Calculated properties

| formula | case | functional | remark | ⁶⁷Zn NQCC (C_Q) [MHz] | quadrupolar asymmetry parameter η_Q |
|---|---|---|---|---|---|
| amorphous InGaZnO4 | Zn atom (bonded to 4 O; 2.86 Å from the defect) at interstitial H (charge -1; as a hydroxyl; nearest metals In at 2.5 Å, In at 2.5 Å, In at 2.6 Å, Zn at 2.9 Å and Ga at 3.1 Å) | r2SCAN | such values missed their lab check; a learned potential made the glass; metals trap two of the electrons, and in HSE06 such forms are almost never as stable as charge +1; includes a lasting rearrangement of the glass | 25.5 | 0.85 |